Calculated properties

crystal; symmetry; system; functional; remark; result
trigonal AlF₆LiYb; P3̄1c; conduction electrons; HSE06+SOC; -; "Seebeck coefficient α for a doping density of 1e+18/cm³ at 900 K -562 μV/K; Seebeck coefficient α for a doping density of 1e+19/cm³ at 900 K -365 μV/K; Seebeck coefficient α for a doping density of 1e+20/cm³ at 900 K -180 μV/K"
rhombohedral Bi₃LuO₆; R3̄; conduction electrons; HSE06+SOC; -; "Seebeck coefficient α for a doping density of 1e+18/cm³ at 900 K -735 μV/K; Seebeck coefficient α for a doping density of 1e+19/cm³ at 900 K -537 μV/K; Seebeck coefficient α for a doping density of 1e+20/cm³ at 900 K -339 μV/K; Seebeck coefficient α for a doping density of 1e+21/cm³ at 900 K -144 μV/K"
ordoñezite (zinc antimonate); -; conduction electrons; HSE06+SOC; -; "Seebeck coefficient α for a doping density of 1e+18/cm³ at 900 K -465 μV/K; Seebeck coefficient α for a doping density of 1e+19/cm³ at 900 K -271 μV/K; Seebeck coefficient α for a doping density of 1e+20/cm³ at 900 K -106 μV/K"
monoclinic sodium hexathiohypodiphosphate; C2/m; conduction electrons; HSE06+SOC; -; "Seebeck coefficient α for a doping density of 1e+18/cm³ at 900 K -630 μV/K; Seebeck coefficient α for a doping density of 1e+19/cm³ at 900 K -433 μV/K; Seebeck coefficient α for a doping density of 1e+20/cm³ at 900 K -245 μV/K; Seebeck coefficient α for a doping density of 1e+21/cm³ at 900 K -93 μV/K"
Tl2P2S6; Immm; electrons; r2SCAN+SOC; -; "Seebeck coefficient α for a doping density of 1e+18/cm³ at 900 K -721 μV/K; Seebeck coefficient α for a doping density of 1e+19/cm³ at 900 K -523 μV/K; Seebeck coefficient α for a doping density of 1e+20/cm³ at 900 K -325 μV/K; Seebeck coefficient α for a doping density of 1e+21/cm³ at 900 K -130 μV/K"
tetragonal Ag₂GaInS₄; I4̄; conduction electrons; r2SCAN+SOC; -; "Seebeck coefficient α for a doping density of 1e+18/cm³ at 900 K -413 μV/K; Seebeck coefficient α for a doping density of 1e+19/cm³ at 900 K -224 μV/K; Seebeck coefficient α for a doping density of 1e+20/cm³ at 900 K -83 μV/K"
orthorhombic BaMgS₂; Pmmn; conduction electrons; HSE06+SOC; -; "Seebeck coefficient α for a doping density of 1e+18/cm³ at 900 K -550 μV/K; Seebeck coefficient α for a doping density of 1e+19/cm³ at 900 K -353 μV/K; Seebeck coefficient α for a doping density of 1e+20/cm³ at 900 K -169 μV/K"
wurtzite InSb; P63mc; holes; HSE06+SOC; -; "Seebeck coefficient α for a doping density of 1e+18/cm³ at 900 K -89 μV/K; Seebeck coefficient α for a doping density of 1e+19/cm³ at 900 K 184 μV/K; Seebeck coefficient α for a doping density of 1e+20/cm³ at 900 K 171 μV/K"
Ba2LaAg5Se6; C2/m; holes; HSE06+SOC; -; "Seebeck coefficient α for a doping density of 1e+18/cm³ at 900 K 644 μV/K; Seebeck coefficient α for a doping density of 1e+19/cm³ at 900 K 446 μV/K; Seebeck coefficient α for a doping density of 1e+20/cm³ at 900 K 258 μV/K; Seebeck coefficient α for a doping density of 1e+21/cm³ at 900 K 119 μV/K"
monoclinic GaH₂P₃O₁₀·2H₂O; P2/c; conduction electrons; HSE06+SOC; -; "Seebeck coefficient α for a doping density of 1e+18/cm³ at 900 K -549 μV/K; Seebeck coefficient α for a doping density of 1e+19/cm³ at 900 K -352 μV/K; Seebeck coefficient α for a doping density of 1e+20/cm³ at 900 K -168 μV/K"
monoclinic As₄Ba₂CaIn₂; C2/m; free holes; r2SCAN+SOC; The undoped crystal's own electrons and holes change the coefficient by 10 μV/K or more up to 10¹⁹ per cm³ at 600 K and up to 10¹⁹ at 900 K, and the second set's often at heavier doping and lower temperature too. Those values, of which some even have their sign reversed, hang on the gap, and on giving electrons and holes the same relaxation time. r2SCAN usually makes a gap too narrow. HSE06 gives these bands a gap of 0.76 eV; "Seebeck coefficient α for a doping density of 1e+18/cm³ at 900 K -90 μV/K; Seebeck coefficient α for a doping density of 1e+19/cm³ at 900 K 159 μV/K; Seebeck coefficient α for a doping density of 1e+20/cm³ at 900 K 294 μV/K; Seebeck coefficient α for a doping density of 1e+21/cm³ at 900 K 115 μV/K"
HfSeS; P3m1; electrons; r2SCAN+SOC; The undoped crystal's own electrons and holes change the coefficient by 10 μV/K or more up to 10¹⁸ per cm³ at 900 K, and the second set's often at heavier doping and lower temperature too. Those values hang on the gap, and on giving electrons and holes the same relaxation time. r2SCAN usually makes a gap too narrow. HSE06 gives these bands a gap of 1.28 eV; "Seebeck coefficient α for a doping density of 1e+18/cm³ at 900 K -390 μV/K; Seebeck coefficient α for a doping density of 1e+19/cm³ at 900 K -546 μV/K; Seebeck coefficient α for a doping density of 1e+20/cm³ at 900 K -358 μV/K; Seebeck coefficient α for a doping density of 1e+21/cm³ at 900 K -170 μV/K"
orthorhombic strontium selenogallate; Cccm; free holes; r2SCAN+SOC; -; "Seebeck coefficient α for a doping density of 1e+18/cm³ at 900 K 728 μV/K; Seebeck coefficient α for a doping density of 1e+19/cm³ at 900 K 530 μV/K; Seebeck coefficient α for a doping density of 1e+20/cm³ at 900 K 332 μV/K; Seebeck coefficient α for a doping density of 1e+21/cm³ at 900 K 139 μV/K"
Sr3SeO6; P21/c; electrons; HSE06+SOC; -; "Seebeck coefficient α for a doping density of 1e+18/cm³ at 900 K -695 μV/K; Seebeck coefficient α for a doping density of 1e+19/cm³ at 900 K -497 μV/K; Seebeck coefficient α for a doping density of 1e+20/cm³ at 900 K -304 μV/K; Seebeck coefficient α for a doping density of 1e+21/cm³ at 900 K -135 μV/K"
rhombohedral Ga₂HgSe₂; R3̄m; conduction electrons; r2SCAN+SOC; -; "Seebeck coefficient α for a doping density of 1e+18/cm³ at 900 K -628 μV/K; Seebeck coefficient α for a doping density of 1e+19/cm³ at 900 K -431 μV/K; Seebeck coefficient α for a doping density of 1e+20/cm³ at 900 K -242 μV/K; Seebeck coefficient α for a doping density of 1e+21/cm³ at 900 K -104 μV/K"
CaAlSiH; P3m1; holes; r2SCAN+SOC; The undoped crystal's own electrons and holes change the coefficient by 10 μV/K or more up to 10¹⁸ per cm³ at 600 K and up to 10¹⁹ at 900 K, and the second set's often at heavier doping and lower temperature too. Those values, of which some even have their sign reversed, hang on the gap, and on giving electrons and holes the same relaxation time. r2SCAN usually makes a gap too narrow. HSE06 gives these bands a gap of 0.89 eV; "Seebeck coefficient α for a doping density of 1e+18/cm³ at 900 K -15 μV/K; Seebeck coefficient α for a doping density of 1e+19/cm³ at 900 K 326 μV/K; Seebeck coefficient α for a doping density of 1e+20/cm³ at 900 K 196 μV/K; Seebeck coefficient α for a doping density of 1e+21/cm³ at 900 K 106 μV/K"
triclinic C₂₆H₃₂N₄O₈Zn; P1̄; conduction electrons; HSE06+SOC; -; "Seebeck coefficient α for a doping density of 1e+18/cm³ at 900 K -750 μV/K; Seebeck coefficient α for a doping density of 1e+19/cm³ at 900 K -551 μV/K; Seebeck coefficient α for a doping density of 1e+20/cm³ at 900 K -352 μV/K; Seebeck coefficient α for a doping density of 1e+21/cm³ at 900 K -146 μV/K"
orthorhombic MgP₂; Cmce; free holes; HSE06+SOC; -; "Seebeck coefficient α for a doping density of 1e+18/cm³ at 900 K 625 μV/K; Seebeck coefficient α for a doping density of 1e+19/cm³ at 900 K 428 μV/K; Seebeck coefficient α for a doping density of 1e+20/cm³ at 900 K 241 μV/K; Seebeck coefficient α for a doping density of 1e+21/cm³ at 900 K 114 μV/K"
tetragonal strontium hexafluoroaurate; P4̄m2; free holes; r2SCAN+SOC; -; "Seebeck coefficient α for a doping density of 1e+18/cm³ at 900 K 811 μV/K; Seebeck coefficient α for a doping density of 1e+19/cm³ at 900 K 612 μV/K; Seebeck coefficient α for a doping density of 1e+20/cm³ at 900 K 414 μV/K; Seebeck coefficient α for a doping density of 1e+21/cm³ at 900 K 215 μV/K"
skutterudite IrP3; Im-3; electrons; HSE06+SOC; -; "Seebeck coefficient α for a doping density of 1e+18/cm³ at 900 K -26 μV/K; Seebeck coefficient α for a doping density of 1e+19/cm³ at 900 K -538 μV/K; Seebeck coefficient α for a doping density of 1e+20/cm³ at 900 K -367 μV/K; Seebeck coefficient α for a doping density of 1e+21/cm³ at 900 K -176 μV/K"
rhombohedral magnesium orthovanadate; R3̄m; conduction electrons; HSE06+SOC; The electrons are so heavy that they may hop rather than move in bands, which the calculation assumes; "Seebeck coefficient α for a doping density of 1e+18/cm³ at 900 K -899 μV/K; Seebeck coefficient α for a doping density of 1e+19/cm³ at 900 K -701 μV/K; Seebeck coefficient α for a doping density of 1e+20/cm³ at 900 K -502 μV/K; Seebeck coefficient α for a doping density of 1e+21/cm³ at 900 K -303 μV/K"
orthorhombic DyLiO₂; Pnma; free holes; r2SCAN+SOC; The holes are so heavy that they may hop rather than move in bands, which the calculation assumes; "Seebeck coefficient α for a doping density of 1e+18/cm³ at 900 K 893 μV/K; Seebeck coefficient α for a doping density of 1e+19/cm³ at 900 K 695 μV/K; Seebeck coefficient α for a doping density of 1e+20/cm³ at 900 K 497 μV/K; Seebeck coefficient α for a doping density of 1e+21/cm³ at 900 K 299 μV/K"
tetragonal CuGaHg₂S₄; I4̄; free holes; r2SCAN+SOC; The undoped crystal's own electrons and holes change the coefficient by 10 μV/K or more up to 10¹⁸ per cm³ at 300 K, up to 10²⁰ at 600 K and up to 10²⁰ at 900 K, and the second set's often at heavier doping and lower temperature too. Those values, of which some even have their sign reversed, hang on the gap, and on giving electrons and holes the same relaxation time. r2SCAN usually makes a gap too narrow. HSE06 gives these bands a gap of 0.97 eV; "Seebeck coefficient α for a doping density of 1e+18/cm³ at 900 K -89 μV/K; Seebeck coefficient α for a doping density of 1e+19/cm³ at 900 K -45 μV/K; Seebeck coefficient α for a doping density of 1e+20/cm³ at 900 K 269 μV/K; Seebeck coefficient α for a doping density of 1e+21/cm³ at 900 K 176 μV/K"
Sr2MgGe2O7; P-421m; holes; HSE06+SOC; The holes are so heavy that they may hop rather than move in bands, which the calculation assumes; "Seebeck coefficient α for a doping density of 1e+18/cm³ at 900 K 897 μV/K; Seebeck coefficient α for a doping density of 1e+19/cm³ at 900 K 699 μV/K; Seebeck coefficient α for a doping density of 1e+20/cm³ at 900 K 500 μV/K; Seebeck coefficient α for a doping density of 1e+21/cm³ at 900 K 301 μV/K"